1. Sn$_2$MnTe$_4$ [C2/m, #12], (1 1 0) face, 11.7 Å thin film: hybrid DFT (HSE06) workfunction 4.93 eV